Formula & Symmetry & Case & Theory & Remark & Result \\
\hline
2H-SiGe & - & uniaxially strained by -2.25% along [1-100] & DFT (LDA) & - & energy relative to the unstrained cell 5.477 meV/atom; uniaxial stress, positive in tension -3.796 GPa \\
Ge2SbGaTe5 & #156 & biaxial ε_∥ = +1.5%, (0001) plane & DFT (LDA) & - & energy relative to the unstrained cell 2.480 meV/atom; mean in-plane stress, positive in tension 1.051 GPa \\
tetragonal BaTiO3 & P4mm & +1.2% uniaxial strain along [001] & DFT-PBE & - & energy relative to the unstrained cell 0.180 meV/atom; uniaxial stress, positive in tension 0.567 GPa \\
Hf4ZrSe10 & #164 & biaxial ε_∥ = -2.4%, (0001) plane & r2SCAN+D3(BJ) & - & energy relative to the unstrained cell 14.37 meV/atom; mean in-plane stress, positive in tension -3.889 GPa \\
CdZn3S2Te2 & #115 & biaxial ε_∥ = +0.8%, (001) plane & CHGNet 0.3.0 (machine-learned potential) & doubtful: it relaxed to a cell whose proportions differ from the given one's by over 8% & energy relative to the unstrained cell 0.287 meV/atom; mean in-plane stress, positive in tension 0.220 GPa \\
Zr5Te2Se2 & #12 & biaxial ε_∥ = +2%, (100) plane & MACE-MPA-0 (machine-learned potential) & - & energy relative to the unstrained cell 6.138 meV/atom; mean in-plane stress, positive in tension 1.973 GPa \\
MgZn4CdO6 & P3m1 & +0.8% biaxial strain in the (0001) plane & DFT-PBEsol & doubtful: it includes the strain energy of another functional's geometry & energy relative to the unstrained cell 3.838 meV/atom \\
rock-salt LaAs & #225 & (110) plane strained biaxially by -1.5%, remaining dimensions unchanged & PET-MAD-S 1.6 (machine-learned potential) & - & energy relative to the unstrained cell 6.523 meV/atom; mean in-plane stress, positive in tension -2.445 GPa \\
GeSc2TiO6 & #146 & biaxial ε_∥ = +2%, (0001) plane & PET-OMAD-S+D3(BJ) (machine-learned potential) & - & energy relative to the unstrained cell 7.602 meV/atom; mean in-plane stress, positive in tension 5.530 GPa \\
ScGaAl2O6 & #146 & biaxial ε_∥ = +2.4%, (10-10) plane & CHGNet 0.3.0 (machine-learned potential) & - & energy relative to the unstrained cell 9.641 meV/atom; mean in-plane stress, positive in tension 6.310 GPa \\
Cd2VAsO7 & C2/m & +5.4% shear strain between [100] and [010] & PET-OMat-S (machine-learned potential) & - & energy relative to the unstrained cell 4.623 meV/atom; shear stress 1.884 GPa \\
Na3Pb2 & #12 & shear strain of +1.5% between the [001] and [010] directions & PET-OMat-S (machine-learned potential) & - & energy relative to the unstrained cell 0.128 meV/atom; shear stress 0.121 GPa \\